Calculated properties

r2SCAN meta-GGA run on FeRu3 [Pmm2] finished: principal component of the electric field gradient at the iron site = 3.04 ×10²¹ V/m², quadrupole asymmetry parameter for iron = 0.28
r2SCAN meta-GGA run on Zr2FeIn [P4/mmm] finished: net spin moment = 0.23 Bohr magnetons per atom
r2SCAN meta-GGA run on EuCu2Si2 [#139] finished: unscreened Drude plasma frequency ħω_p = 4.23 eV, lowest principal unscreened plasma frequency = 3.91 eV, energy of the lowest plasmon mode = 15.34 eV, opaque-surface solar absorptance α_sol = 44 %, T_lum (film thickness 10 nm) = 37 %, energy width ΔE of the hyperbolic window = 0.00 eV
r2SCAN meta-GGA run on BaNiSi [#62] finished: perceptual lightness L* = 71, CIELAB a* = 0.00, CIE b* = 7, CIELAB chroma C* = 7
r2SCAN+rVV10 run on CsZr2Cl7 [#11] finished: Zr NQCC (absolute value) = 31.6 MHz, highest Zr NQR frequency = 9.09 MHz
r2SCAN meta-GGA run on Ti2Pt9Al [#123] finished: shear modulus G = 109 GPa, E = 286 GPa, Poisson's ratio (μ) = 0.31, density = 17.4 g/cm^3, bulk modulus (K) = 254 GPa, universal elastic anisotropy (A_U) = 0.29
r2SCAN meta-GGA run on MnRuGe [P-62m] finished: Mn 3d orbital occupancy per atom = 5.6, DOS-weighted average of E − E_F over occupied Mn 3d states = -2.96 eV, Ru 4d orbital occupancy per atom = 7.6, DOS-weighted average of E − E_F over occupied Ru 4d states = -2.52 eV, Ge 4s orbital occupancy per atom = 1.4, DOS-weighted average of E − E_F over occupied Ge 4s states = -9.75 eV
HSE06 hybrid DFT run on Rb2PmUTe4 [#10] (remark: 4f levels left out) finished: calculated minimum direct band gap = 1.06 eV
r2SCAN meta-GGA run on Sc5Ag4Au [#123] finished: PDOS(E_F) of scandium 3d orbitals per eV per atom of Sc = 0.88, PDOS(E_F) of silver 4d orbitals per eV per atom of Ag = 0.065, PDOS(E_F) of gold 5d orbitals per eV per atom of Au = 0.084
r2SCAN meta-GGA run on Ba2SrB18 [#123] finished: imaginary part of the interband dielectric function at 3 eV = 5.7, imaginary part of the interband dielectric function at 5 eV = 7.4
r2SCAN meta-GGA run on La5Rh2Pd2 [#64] finished: D(E_F) = 0.50 per eV per atom
r2SCAN meta-GGA run on HfCoSi [#63] finished: principal component of the electric field gradient at the hafnium site = -3.98 ×10²¹ V/m², quadrupole asymmetry parameter for hafnium = 0.29, Hf NQCC (absolute value) = 324 MHz, highest Hf NQR frequency = 68.9 MHz, principal component of the electric field gradient at the cobalt site = 3.19 ×10²¹ V/m², quadrupole asymmetry parameter for cobalt = 0.27
r2SCAN meta-GGA run on BiP2O7 [#14] finished: mean atoms-in-molecules (AIM) charge on Bi = 2.39 e, mean atoms-in-molecules (AIM) charge on P = 3.87 e, mean atoms-in-molecules (AIM) charge on O = -1.45 e
r2SCAN+rVV10 run on half-Heusler GdPdBi finished: m_e* (DOS) = 2.7 m0, effective density of states at the conduction band edge at 300 K = 1.1e+20 cm^-3, spacing of the two lowest conduction bands in the spin channel of the CBM = 0.56 eV, hole effective mass m_h* = 0.23 m0, valence band DOS mass = 0.56 m0, N_V (300 K) = 1e+19 cm^-3
r2SCAN+rVV10 shifted to the HSE06 gap run on K2USn2S6 [#12] finished: long-wavelength limit of the optical refractive index n_∞ = 2.68, ε_∞ = 7.20, index of refraction at 589 nm = 3.67, Δn(λ → ∞) = 0.648, Δn at 589 nm = 2.014, direct absorption onset at α = 1 μm⁻¹ = 1.91 eV
r2SCAN shifted to the HSE06 gap run on Nd2TeO6 [#19] finished: long-wavelength limit of the optical refractive index n_∞ = 1.91, ε_∞ = 3.63, index of refraction at 589 nm = 1.93, Δn(λ → ∞) = 0.018, Δn at 589 nm = 0.019, Abbe value = 46
r2SCAN meta-GGA run on ZnPtAsO6 [P-31c] finished: μ_0M = 0.12 T, spin polarization at E_F = -90 %
r2SCAN meta-GGA run on MnRhZn2 [#139] finished: D(E_F) = 0.31 per eV per atom
r2SCAN+rVV10 run on C6H8NO3P [#4] finished: m_e* (DOS) = 2.7 m0, effective density of states at the conduction band edge at 300 K = 1.1e+20 cm^-3, CB1–CB2 separation = 0.30 eV, hole effective mass m_h* = 3.8 m0, valence band DOS mass = 6.2 m0, N_V (300 K) = 3.9e+20 cm^-3
r2SCAN+rVV10 shifted to the HSE06 gap run on MnTh2Se5 [#15] finished: calculated excess of the optical onset over the energy gap = 0.64 eV, direct absorption onset at α = 10 μm⁻¹ = 2.90 eV, direct absorption coefficient at 589 nm = 0.00 per μm, ideal solar cell efficiency for a 0.5 μm thick absorber with direct absorption only = 10.0 %
r2SCAN+SOC run on CsAg2YBr6 [#146] finished: r²SCAN energy gap with spin-orbit interaction = 2.43 eV
r2SCAN meta-GGA run on La4Rh3Cu [#25] finished: mean atoms-in-molecules (AIM) charge on La = 1.27 e, mean atoms-in-molecules (AIM) charge on Rh = -1.40 e, mean atoms-in-molecules (AIM) charge on Cu = -0.91 e
r2SCAN meta-GGA run on Mg6ZnIn [#123] finished: imaginary part of the interband dielectric function at 3 eV = 5.2, imaginary part of the interband dielectric function at 5 eV = 0.92
GW (G₀W₀@r2SCAN) run on VF4 [#14] finished: calculated minimum direct band gap = 4.02 eV, calculated band-gap energy (incl. SOC) = 3.96 eV, quasiparticle residue at the top of the valence band = 0.72, quasi-particle pole strength at the conduction band bottom = 0.72
r2SCAN+U run on Na2UNpO6 [#14] finished: average atomic basin volume of sodium from Bader analysis = 8.6 Å^3, average atomic basin volume of uranium from Bader analysis = 15.6 Å^3, average atomic basin volume of neptunium from Bader analysis = 15.3 Å^3, average atomic basin volume of oxygen from Bader analysis = 15.4 Å^3
r2SCAN+rVV10 shifted to the HSE06 gap run on KNaTeCl6 [P312] finished: long-wavelength limit of the optical refractive index n_∞ = 1.91, ε_∞ = 3.64, index of refraction at 589 nm = 2.00, Δn(λ → ∞) = 0.009, Δn at 589 nm = 0.011, Abbe value = 12
HSE06 hybrid DFT run on C16H8F8I4S2 [#2] finished: calculated band gap E_g = 4.13 eV
r2SCAN meta-GGA run on MnAu3 [#123] finished: perceptual lightness L* = 80, CIELAB a* = 0.00, CIE b* = 0.00, CIELAB chroma C* = 0.00
r2SCAN meta-GGA run on Sr5YIn6 [#71] finished: PDOS(E_F) of strontium 4d orbitals per eV per atom of Sr = 0.34, PDOS(E_F) of yttrium 4d orbitals per eV per atom of Y = 0.70, PDOS(E_F) of indium 5s orbitals per eV per atom of In = 0.050, PDOS(E_F) of indium 5p orbitals per eV per atom of In = 0.44
r2SCAN meta-GGA run on YAgO [#129] finished: imaginary part of the interband dielectric function at 3 eV = 4.8, imaginary part of the interband dielectric function at 5 eV = 3.7
r2SCAN meta-GGA run on AgIn17Ga11 [#8] finished: atomic volume = 23.3 Å³ per atom
r2SCAN+rVV10 run on LiLaBi2 [#129] finished: mean atoms-in-molecules (AIM) charge on Li = 0.85 e, mean atoms-in-molecules (AIM) charge on La = 1.49 e, mean atoms-in-molecules (AIM) charge on Bi = -1.17 e